| Crystal | System | Functional | Remark | Result |
|---|---|---|---|---|
| TiN(100) (clean surface) | reaction LaCp3 → C15H14La* + H* (by C-H scission, on the surface's metal atoms; LaCp3 = tris(cyclopentadienyl)lanthanum) at a full inhibitor layer of aniline (bound by aniline → C6H6N* + ½ H2; 4.5 per nm²), less one molecule per cell,, 1.78 nm² supercell, gas pressure 10 Pa | transition-state theory on optB88-vdW//r2SCAN+rVV10 | not checked against measurements; assumes that the H is carried off; other bonds change too; with estimated vibrations | log10 of net reaction events per site per second at 150 °C, disregarding competing reactions 1.4; log10 of net reaction events per site per second at 250 °C, disregarding competing reactions 1.0; log10 of net reaction events per site per second at 350 °C, disregarding competing reactions 0.7 |
| clean Ru(0001) | reaction Ru(acac)3 → Ru(acac)2* + acac* (Ru(acac)3 = tris(acetylacetonato)ruthenium) at a full inhibitor layer of acetic acid (bound by AcOH → C2H3O2* + ½ H2; 7.6 per nm²), less one molecule per cell,, 1.57 nm² supercell, gas pressure 10 Pa | transition-state theory on optB88-vdW//r2SCAN+rVV10 | not checked against measurements; a surface atom is drawn up, over an unknown barrier; from a constrained structure, not a true saddle; the final products' energy is unknown; with estimated vibrations | log10 of net reaction events per site per second at 150 °C, disregarding competing reactions -63.4; log10 of net reaction events per site per second at 250 °C, disregarding competing reactions -52.6; log10 of net reaction events per site per second at 350 °C, disregarding competing reactions -45.3 |
| a-HfO2 (6.7 OH/nm²) | reaction O-H* + HfCl4 → O-HfCl3* + HCl at a full inhibitor layer of octylphosphonic acid (bound by OctPO3H2 + OH* → PC8H17O3* + H* + H2O; 5.0 per nm²), 1.19 nm² supercell, gas pressure 10 Pa | transition-state theory on r2SCAN+rVV10 | not checked against measurements; a surface atom is drawn up, over an unknown barrier; from a constrained structure, not a true saddle; one patch of a glass that a learned potential made; the final products' energy is unknown; the reference layer relaxed to a lower form; with estimated vibrations | log10 of net reaction events per site per second at 150 °C, disregarding competing reactions -59.8; log10 of net reaction events per site per second at 250 °C, disregarding competing reactions -48.6; log10 of net reaction events per site per second at 350 °C, disregarding competing reactions -41.0 |
| a-Al2O3 (7.2 OH/nm²) | reaction O-[C5H10F3Si]* + MoO2Cl2 → O-MoOCl2(O[C5H10F3Si])* at a full inhibitor layer of (dimethylamino)dimethyl(3,3,3-trifluoropropyl)silane (bound by SiMe2(C2H4CF3)(NMe2) + H* → SiC5H10F3* + C2H7N; 1.8 per nm²), 1.11 nm² supercell, gas pressure 10 Pa | transition-state theory on r2SCAN+rVV10 | not checked against measurements; one patch of a glass that a learned potential made; the product can fall back, so it assumes a further step that takes 1 s; the slab has a lower form; with estimated vibrations | log10 of net reaction events per site per second at 250 °C, disregarding competing reactions -8.2; log10 of net reaction events per site per second at 400 °C, disregarding competing reactions -9.7; log10 of net reaction events per site per second at 550 °C, disregarding competing reactions -10.7 |